Simulation summary

| crystal | symmetry | case | theory | remark | result |
|---|---|---|---|---|---|
| RuAl<sub>6</sub> | R-3 | - | PET-MAD-S 1.6 (machine-learned potential) | without LO-TO splitting | highest optical phonon frequency at Γ 392 cm-1 |
| K<sub>2</sub>Te | Fm-3m | at a pressure of 4.5 GPa | revTPSS | - | calculated direct gap E<sub>g</sub>,dir 3.057 eV |